Computed values

| crystal | space group | system | functional | remark | result |
|---|---|---|---|---|---|
| amorphous indium gallium zinc oxide with an atomic ratio of In:Ga:Zn = 1:1:2 | - | O atom (bonded to 1 In, 1 Ga and 1 Zn; 2.63 Å from the defect) at interstitial H (charge -1; as a hydroxyl; nearest metals Ga at 2.4 Å, In at 2.6 Å, Zn at 2.9 Å, Ga at 3.1 Å and Ga at 3.3 Å) | r²SCAN | not checked against measurements; a learned potential made the glass; metals trap two of the electrons, and in HSE06 such forms are almost never as stable as charge +1; includes a lasting rearrangement of the glass; without the cell's charged background, about 0.2 eV higher per unit of positive charge; with the core hole its sign may differ | initial-state O 1s binding-energy shift (relative to its element's mean in the defect-free film) -0.28 eV; initial-state O 1s binding-energy shift (relative to the same atom without the defect) 0.09 eV |
| silicon-doped β-Ga2O3 (C2/m) at a doping level of 6.3×10²⁰ cm⁻³ (1.67% of the gallium sites) | - | periodic array of neutral dopants, site beside 4 O, at the undoped r2SCAN lattice, no spin-orbit coupling | r²SCAN | the same calculation in HSE06 missed its lab check | computed change in the band gap on doping (between the host-like band edges) -0.007 eV |
| amorphous indium gallium zinc oxide with an atomic ratio of In:Ga:Zn = 2:1:1 | - | O atom (bonded to 1 In, 2 Ga and 1 Zn; 3.00 Å from the defect) at an O vacancy (charge 0; the missing O was bonded to 3 In and 1 Zn; nearest metals In at 1.8 Å, In at 2.0 Å, Zn at 2.1 Å, In at 2.6 Å and Ga at 3.3 Å) | HSE06 on r²SCAN geometries | such values missed their lab check; a learned potential made the glass | quadrupole coupling C_Q of ¹⁷O 2.00 MHz |
| diamond cubic Si | Fd-3m | C on Si's site next to Te on Si's site, charge 0, C3v symmetry | r²SCAN | - | mean distance from C to 3 Si neighbours (for the defect's C, 64-site cell, one k-point) 1.880 Å; net spin moment 0 μB |
| Ge(100)-(2×1) with one OH and one H coadsorbed on each dimer in a non-alternating arrangement along the row | - | Hf atom (in C9H24HfN3; bonded to 3 N, and to O of the surface) of the adsorbed product of the step O-H* + Hf(NEtMe)4 → O-Hf(NEtMe)3* + HNEtMe, coverage 0.78 per nm² | r²SCAN+rVV10 | the product may have lower forms | shortest bond length Hf-N 2.01 Å; longest bond length Hf-N 2.08 Å; bond length Hf-O (to the surface) 1.95 Å; height above the adsorbate-free surface's top heavy atom 1.8 Å |
| a-InGaZnO4 at a low density of 5.24 g/cm³ | - | Ga atom (bonded to 4 O; 3.80 Å from the defect) at interstitial H (charge -1; as a hydroxyl; nearest metals Ga at 2.5 Å, In at 2.6 Å, Zn at 2.8 Å, In at 3.0 Å and In at 3.1 Å) | HSE06 on r²SCAN geometries | such values missed their lab check; a learned potential made the glass; metals trap two of the electrons, and in HSE06 such forms are almost never as stable as charge +1 | quadrupole coupling C_Q of ⁷¹Ga 14.9 MHz |
| adsorbed RuO on Ru(0001) with preadsorbed B at 23.6 atoms/nm² | - | 1.02 nm² cell | r²SCAN+rVV10//rev-vdW-DF2 | the same calculation in rev-vdW-DF2 missed its lab check on clean surfaces; the surface itself rearranges; the layer has a lower arrangement that the search missed; the search may have missed a lower arrangement of the layer | formation energy (against Ru(s), H2O(g) and H2(g)) -0.94 eV; change in adsorption energy from the clean surface (positive if weaker) -2.25 eV |
| a-SiO2 with an OH site density of 4.1 sites/nm² | - | reaction O-H* + HfCl4 → O-HfCl3* + HCl at a full inhibitor layer of butyl(dimethylamino)dimethylsilane (bound by SiMe2(nBu)(NMe2) + H* → SiC6H15* + C2H7N; 2.1 per nm²), 1.45 nm² cell | r²SCAN+rVV10 | an unconfirmed saddle; one patch of a glass that a learned potential made; the slab has a lower form | reacting H-Cl distance at the transition state 1.38 Å; reacting Hf-O distance at the transition state 2.04 Å; reacting O-H distance at the transition state 1.52 Å; reacting Hf-Cl distance at the transition state 2.71 Å |
| tetragonal (P42/nmc) HfO2 with Ca on 3.12% of the cation sites and compensating vacancies on 1.56% of the O sites | - | clamped to the polar phase's (111) plane at -3% biaxial strain, in its own lowest orientation, one quasi-random Hf31CaO63 cell | r²SCAN+rVV10 | the tetragonal cell is distorted, and is tetragonal only on average | mean Born effective charge of Ca 2.56 e; mean Born effective charge of Hf 5.04 e; mean Born effective charge of O -2.52 e |
| gaseous PtOF | - | name: fluorooxoplatinum | PBE0-D3(BJ)//ωB97X-D3(BJ) | not checked against measurements; a ground state's spin is unsure | vertical ionization energy 11.09 eV; adiabatic ionization energy 10.92 eV; vertical electron affinity 3.47 eV; adiabatic electron affinity 3.48 eV |
| reaction [Ce(C5H7O2)(H2O)7]²⁺ ⇌ [Ce(C5H7O2)(OH)(H2O)5]⁺ + H2O + H⁺ in aqueous solution | - | ligand, in any protonation state: acetylacetonate | r²SCAN-D4/SMD//B3LYP-D4 with no outer waters and a literature proton hydration energy | the same calculation in ωB97M-V/SMD missed its lab check; the method's mean absolute error on like measurements is 4.0 log units; Ce's f orbital was held fixed, which can move it by several kJ/mol | pKa at 25 °C 11.5 |
| a-InZnO (In:Zn = 1:1) | - | O atom (neighbours Zn at 1.93 Å (which has 5 O), In at 1.99 Å (5 O), In at 2.11 Å (6 O)), defect-free, quenched sample 3, 1 eV broadening, energy scale calibrated to ZnO's measured peak | r²SCAN with half a core hole | such values missed their lab check; a learned potential made the glass | onset of the O K-edge absorption (where the cross-section reaches 0.25 Mb) 531.17 eV; centroid of the O K-edge absorption (over 528 to 548 eV) 538.58 eV; peak energy of the O K-edge absorption (1st of 4 peaks) 533.5 eV; peak energy of the O K-edge absorption (2nd of 4 peaks) 538.1 eV; peak energy of the O K-edge absorption (3rd of 4 peaks) 540.8 eV; peak energy of the O K-edge absorption (4th of 4 peaks) 546.4 eV |
| water-induced Sc–O bond scission in aqueous ScF2(H2O)-OSc(OH)2(H2O) (a molecular model of Sc2O3) | - | 3 further explicit waters, in pure water, hydrolysis | PBE0-D3(BJ)/SMD//B3LYP-D4 | this method missed its lab check; the change with temperature is unreliable; the metal has fewer neighbors than in many solids, so may react far more easily than its film; the metal may hold too few waters; ωB97M-V's barriers on metals are below measured ones; forms with a further bridge, which can be much lower, were left out | log10 of the Eyring rate per bond in s⁻¹ (80 °C, in pure water) 5.8; log10 of the Eyring rate per bond in s⁻¹ (160 °C, in pure water) 7.0 |
| freestanding (111)-oriented Hf0.5Zr0.5O2 thin film 3 cation layers thick, cut from the ferroelectric orthorhombic Pca2_1 phase | - | polar axis c, Hf and Zr in alternate planes, with 1 × (F⁻ added on the positive face and O replaced by F on the negative face) per 45 Å² cell | r²SCAN+rVV10 | not checked against measurements | surface energy (mean of both faces, relative to the crystal and free HF and H2O at 0 K) 1.06 J/m2; energy relative to the bulk monoclinic (P21/c) phase and free HF and H2O at 0 K 537.6 meV per cation; energy of the crystal that it was cut from relative to the bulk monoclinic (P21/c) phase 38.7 meV per cation; energy change from the bare film (per pair of charges put on the faces, taking up HF and giving off H2O, negative if favorable) -3.039 eV; vacuum level at the polarization's positive face minus that at its negative face 0.38 eV; change in ionisation energy from the bare film (from the bulk band edge, mean of both faces) 0.12 eV |
| β-Si3N4 | P63/m | Mg on Si's site next to interstitial H, charge 0, spin 1/2, about Cs symmetry, nucleus: H with 1 N at 1.03 Å and 1 Mg at 2.12 Å, part of the defect, 3.75 Å from the atom with the most spin | DD-PBE0 on HSE06 geometries | - | isotropic ¹H hyperfine coupling a -0.02 MHz; axial ¹H hyperfine coupling b (A∥ = a + 2b) 1.10 MHz; net spin on the atom (in its Voronoi cell) 0.000 electrons |
| surface step CH3CN* + O* → CH2CN* + OH* on the (111) face of copper | - | - | RPBE//rev-vdW-DF2 | a lower minimum lies just before the saddle | activation barrier from the separately adsorbed reactants 0.40 eV |
| gas-phase ion-pair formation e⁻ + Ti(NH2)(NMe2)2 → Ti(NH2)(NMe2)⁺ + NMe2⁻ + e⁻ | - | - | ωB97M-V//ωB97X-D3(BJ) | not checked against measurements | thermochemical threshold energy at 0 K 9.05 eV |
| initially bare Al(110), after adsorbing 8.9 Cl per nm² | - | reaction HCl(g) → Cl(surface) + 1/2 H2(g), 0.90 nm² cell | RPBE//r²SCAN+rVV10 | r2SCAN+rVV10 missed its lab check; a rebuilt layer, which a real surface needn't reach | mean reaction energy (from zero up to this coverage) -1.11 eV |
| reaction CClI(g) + e⁻ → CCl⁺(g) + I⁻(g) + e⁻ | - | - | CCSD(T)//ωB97X-D3(BJ) | not checked against measurements | thermochemical threshold energy at 0 K 7.75 eV |
| zinc-blende GaP | F-43m | H on P's site, charge +2, H relaxed off the site, no free-carrier scattering | r²SCAN + T-matrix and Boltzmann transport | this method missed its lab check on dopants that give free carriers; the defect's scattering is probably a little low; rough, as it's largely extrapolated to long waves; rough, as an atom is too loosely held to be harmonic | lattice thermal conductivity at 300 K (1e21 defects/cm³) 8.47 W/(m K) |
| third activated complex of the reaction in which an aqueous OH⁻ ion breaks the germanium–silicon bond of the SiGe model compound Ge(GeH3)(SiH3)(OH)-SiH3 | - | 3 further explicit waters, etchant at 1 mol/L, associative path; at this point: H transfer | ωB97M-V/SMD//B3LYP-D4 | - | intrinsic atomic orbital charge on the central Ge 0.86 e; intrinsic atomic orbital charge on the leaving Si 0.01 e |
| gas-phase reaction WCl5 + cyclo[NHSiH2NHSiH2] → W(cyclo[NSiH2NHSiH2])Cl4 + HCl | - | second reactant: a molecular model of a silazane ring of two Si; surface modeled: silicon nitride | ωB97M-V//ωB97X-D3(BJ) | - | Eckart tunneling factor at the highest transition state (100 °C) 1; Eckart tunneling factor at the highest transition state (200 °C) 1; Eckart tunneling factor at the highest transition state (300 °C) 1; Eckart tunneling factor at the highest transition state (400 °C) 1 |
| adsorbed SiH4 on Mo(110) with preadsorbed F at 10.7 atoms/nm² | - | 1.12 nm² cell | optB88-vdW//rev-vdW-DF2 | the same calculation in rev-vdW-DF2 missed its lab check on clean surfaces; the layer rearranges into a higher form than its reference, and a lower one may exist; an adsorbed state may be short-lived; it may split as it lands; the layer has a lower arrangement that the search missed | adsorption energy (negative if bound) -1.15 eV; change in adsorption energy from the clean surface (positive if weaker) 1.12 eV |
| a-InGaO (In:Ga = 3:1) | - | O atom (neighbours In at 2.17 Å (which has 4 O), In at 2.20 Å (6 O), In at 2.21 Å (5 O), In at 2.42 Å (5 O); 2.63 Å from the defect) at an O vacancy (charge 0; the missing O was bonded to 3 In; nearest metals In at 1.8 Å, In at 2.2 Å, In at 2.3 Å, In at 2.8 Å and Ga at 3.8 Å) | r²SCAN | not checked against measurements; a learned potential made the glass; with the core hole its sign may differ | initial-state O 1s binding-energy shift (relative to its element's mean in the defect-free film) 0.43 eV; initial-state O 1s binding-energy shift (relative to the same atom without the defect) 0.34 eV |
| gas-phase dissociative ionization e⁻ + ZnMe(OH) → Zn(OH) + CH3⁺ + 2 e⁻ | - | - | CCSD(T)//ωB97X-D3(BJ) | not checked against measurements | thermochemical threshold energy at 0 K 13.14 eV |
| amorphous Si2N2O substrate exposing 1.7 NH2, 3.4 OH and 3.4 NH sites per square nanometer | - | reaction O-H* + PCl3 → O-PCl2* + HCl, 1.18 nm² cell, gas at 10 Pa | transition-state theory on r²SCAN+rVV10 | this method missed its lab check on sticking probabilities; its edge-sharing tetrahedra may be unusually reactive; one patch of a glass that a learned potential made; the slab has a lower form; with estimated vibrations | log10 of the prefactor of the reaction from the adsorbed state in s⁻¹ (250 °C) 11.0; log10 of the rate constant of the reaction from the adsorbed state in s⁻¹ (250 °C) 1.5 |
| the gas-phase dissociative electron attachment e⁻ + MoCp2Me2 → MoCpMe2 + Cp⁻ | - | - | r²SCAN-D4//ωB97X-D3(BJ) | not checked against measurements; a ground state's spin is unsure | thermochemical threshold energy at 0 K 1.75 eV |
| 3C-SiC | - | point defect Mo_Si | DD-RSH-CAM | - | distance from the Mo atom to its nearest neighbour, C (charge +2) 1.94 Å; displacement of the Mo atom from the lattice site (charge +2) 0.01 Å; distance from the Mo atom to its nearest neighbour, C (charge +1) 1.98 Å; displacement of the Mo atom from the lattice site (charge +1) 0.00 Å; distance from the Mo atom to its nearest neighbour, C (charge 0) 2.01 Å; displacement of the Mo atom from the lattice site (charge 0) 0.00 Å |
| amorphous indium gallium zinc oxide with an atomic ratio of In:Ga:Zn = 5:1:3 | - | Zn atom (neighbours O at 1.93, 1.96, 1.99 and 2.00 Å; nearest metal Zn at 2.94 Å; 2.61 Å from the defect) at interstitial H (charge +1; as a hydroxyl; nearest metals Zn at 2.6 Å, In at 2.8 Å, Zn at 2.8 Å, In at 2.9 Å and Ga at 3.0 Å) | LAK on r²SCAN geometries | such values missed their lab check; a learned potential made the glass; includes a lasting rearrangement of the glass | quadrupole coupling C_Q of ⁶⁷Zn 17.4 MHz; field-gradient asymmetry η 0.78 |
| a-SiCN:H (21 at.% H, Si46N32C26H28) | - | reaction Si-C + HF → Si-F + H-C of one molecule with one Si-C bond, at one 1.91 Å bond picked as typical, with the attacked Si bonded to 2 N and 2 C, and the leaving C to 4 Si at angles of 98°, 118° and 137° to the bond | r²SCAN+rVV10 | this method missed its lab check on reaction energies; the glass is a bond-switching model; other bonds change too; this glass's gap and easiest reactions may be those of defects | free energy of reaction (each gas at 1 bar, 25 °C) 0.10 eV; free energy of reaction (each gas at 1 bar, 400 °C) 0.71 eV; free energy of reaction (each gas at 1 bar, 900 °C) 1.51 eV |
| monoclinic HfO2 | P21/c | Fe on Hf's site, charge +1, spin 5/2, about C1 symmetry, nucleus: O with 1 Fe at 2.21 Å and 2 Hf at 2.21 to 2.25 Å, 2.21 Å from the atom with the most spin | HSE06 | - | isotropic ¹⁷O hyperfine coupling a -18.5 MHz; axial ¹⁷O hyperfine coupling b (A∥ = a + 2b) -24.3 MHz; quadrupole coupling eQVzz/h of ¹⁷O -14.5 MHz; field-gradient asymmetry η 0.19; net spin on the atom (in its Voronoi cell) 0.943 electrons; net s spin on the atom (in its PAW sphere) 0.018 electrons |
| gaseous AlBr3(OH2) | - | - | PBE0-D3(BJ) | - | shortest Al-Br distance (centre to ligand) 2.248 Å; longest Al-Br distance (centre to ligand) 2.273 Å; Al-O distance (centre to ligand) 1.951 Å; intrinsic atomic orbital charge on the central Al 0.83 e; Bader charge on the central Al 2.38 e |